hybrid DFT (HSE06) predicts that Ba2Ga4PSe7 in P1, No. 1 (middle pair) has a minimum P–P separation of 2.259 Å.

r²SCAN+rVV10 predicts that PPt2Se15Sn4Ta2 in Pm, No. 6 (middle pair) has a minimum P–P separation of 3.725 Å.

DFT (r2SCAN) predicts that SrMo6PS7 in P1 (close pair) has a minimum P–P separation of 2.811 Å.

hybrid DFT (HSE06) gives K4Sc2In2PO7 in P1 (middle pair) a minimum P–P separation of 2.249 Å.

DFT (r2SCAN) predicts that Ag4Ge2Hg2PS7 in C2, No. 5 (middle pair) has a minimum P–P separation of 4.228 Å.

DFT (r2SCAN) gives PPd6S7Y2 in Cm, No. 8 (close pair) a minimum P–P separation of 3.354 Å.

DFT (r2SCAN) gives C4PSi27 in P1, No. 1 (close pair) a minimum P–P separation of 2.224 Å.

DFT (r2SCAN) predicts that Ag4Cu4O5P in P2/c, No. 13 (middle pair) has a minimum P–P separation of 4.538 Å.

DFT (r2SCAN) gives Mg7P2Sc7Se12 in P1, No. 1 (far pair) a minimum P–P separation of 5.022 Å.